First-principles data

Cu4Sc2YMg (R-3m), neutral antisite Y on the Mg sublattice, calculated in a cell of 32 atoms; PBEsol; mean radial displacement of the defect's first coordination shell (positive outward) 0.070 angstrom; maximum host-atom displacement 0.139 angstrom
Ga2In4P5As (Pm), neutral Ga vacancy defect (next to 4 P), calculated in a cell of 24 atoms; r²SCAN; mean radial displacement of the defect's first coordination shell (positive outward) -0.042 angstrom; maximum host-atom displacement 0.300 angstrom
ordered TiTa0.5Nb0.5Co6 (P4/mmm), neutral Ti vacancy defect, calculated in a cell of 32 atoms; r²SCAN; DOS within ~0.4 eV of EF 0.742 states/eV per atom; spin polarisation near the Fermi level -86.83 %; M_tot per cell 21.73 Bohr magnetons; maximum local spin moment 1.419 Bohr magnetons
Al2Si2O7 (P21/c), neutral O vacancy defect (site 3 of 4), 44-atom supercell, referenced to the pure elements; SevenNet-l3i5 (machine-learned potential); energy of formation 5.4 eV
ordered YTe0.5Se0.5 (P4mm); LDA; DOS within ~0.4 eV of EF 0.535 states/eV per atom
MgCa4 (P-421c), (1 1 0)-oriented surface, film thickness 19.9 Å; PBEsol; surface energy 0.5 J/m2
Ni3Co (Imm2), (1 0 0)-oriented surface, film thickness 7.3 Å; PBEsol; work function Φ 4.6 eV
L12 FeNi3 (Pm-3m), Mo on the Fe site, 11.1% Mo doping; r²SCAN; DOS within ~0.4 eV of EF 0.583 states/eV per atom; spin polarisation near the Fermi level -44.76 %; M_tot per cell 42 Bohr magnetons; maximum local spin moment 3.359 Bohr magnetons
L10 AlMn, Ta on the Mn site, 1 of 16 replaced; HSE06 (remark: doubtful); substitutional energy -0.1 eV
Al6Cu3Ir, (11-20) slab, ~8 Å thick, outermost Al replaced by Co; HISS; DOS within ~0.2 eV of EF 0.264 states/eV per atom; spin polarisation near the Fermi level 1.18 %; maximum local spin moment 2.052 Bohr magnetons
Cu7Nb6 (R-3m), (10-11)-oriented surface, film thickness 4.2 Å; PBEsol; DOS within ~0.2 eV of EF 0.798 states/eV per atom
InK3Br4 (I4/mmm); r2SCAN+D3(BJ)-ATM; atomic volume 35 Å3/atom
YHfCu10 (Pmmm), neutral Cu vacancy (site 1 of 5), 24-atom cell; LDA; DOS within ~0.4 eV of EF 0.575 states/eV per atom
HgAg2GeSTe3 (Cm); HSE06; theoretical width of the largest electronic gap close to EF 0.730 eV; theoretical energy of the lowest unoccupied state relative to the highest occupied state 0.730 eV
Y3SnC (R-3m), O substituting for C, 1 in 7; PBEsol; substitutional energy -4.4 eV
InSiO3 (P-31m), (11-20)-oriented surface, film thickness 9.5 Å; PBEsol; ionization potential (IP) 7.2 eV